Computed values

Formula, Symmetry, Method, 5p orbital population per Ba atom (occupied states), Occupied Ba 5p band center relative to the valence band maximum [eV], 5d orbital population per Gd atom (occupied states), Occupied Gd 5d band center relative to the valence band maximum [eV], 4f orbital population per Gd atom (occupied states), Occupied Gd 4f band center relative to the valence band maximum [eV]
barium gadolinium neptunium oxide Ba2GdNpO6, "Fm-3m, cubic", r2SCAN+U, 5.9, -13.06, 1.3, -3.89, 7.1, -3.17